Within DFT (r2SCAN), a nearest-neighbor Sn_Hf–Sr_Hf pair in baddeleyite-type HfO2 is found to have a lowest obtained energy ΔE_min at 4.54 Å defect spacing and charge -2, measured from the closest-pair configuration of 0.17 eV.